Calculated properties

Q: What does HSE06 give for cubic Mg-Cu compound MgCu2 (#227) (remark: not checked against measurements)?
A: The ballistic-limit conductance per cross-sectional area, current crossing the (001) plane is 0.961 ×10¹⁵ S/m², the ballistic-limit conductance per cross-sectional area, current crossing the (110) plane is 0.990 ×10¹⁵ S/m², the ballistic-limit conductance per cross-sectional area, current crossing the (111) plane is 0.937 ×10¹⁵ S/m² and the ⟨G/A⟩ in the ballistic limit, averaged over all plane normals is 0.970 ×10¹⁵ S/m².

Q: What does RPBE give for orthorhombic Ti-Ni-Cu compound TiNi2Cu (#59) (with the a axis shorter than b) (remark: not checked against measurements)?
A: The ballistic-limit conductance per cross-sectional area, current crossing the (111) plane is 0.626 ×10¹⁵ S/m² and the ⟨G/A⟩ in the ballistic limit, averaged over all plane normals is 0.630 ×10¹⁵ S/m².

Task: estimate the RPBE result for hexagonal Mo-Ir compound MoIr3 (#194) (remark: not checked against measurements).
Answer: ballistic-limit conductance per cross-sectional area, current crossing the (0001) plane 0.759 ×10¹⁵ S/m², ballistic-limit conductance per cross-sectional area, current crossing the (10-10) plane 0.749 ×10¹⁵ S/m², ballistic-limit conductance per cross-sectional area, current crossing the (11-20) plane 0.745 ×10¹⁵ S/m², ballistic-limit conductance per cross-sectional area, current crossing the (10-11) plane 0.842 ×10¹⁵ S/m² and ⟨G/A⟩ in the ballistic limit, averaged over all plane normals 0.802 ×10¹⁵ S/m²

Task: estimate the PBEsol result for fluorite-type PtSn2 (r2SCAN structure).
Answer: ballistic-limit conductance per cross-sectional area, current crossing the (001) plane 0.495 ×10¹⁵ S/m², ballistic-limit conductance per cross-sectional area, current crossing the (110) plane 0.533 ×10¹⁵ S/m² and ballistic-limit conductance per cross-sectional area, current crossing the (111) plane 0.568 ×10¹⁵ S/m²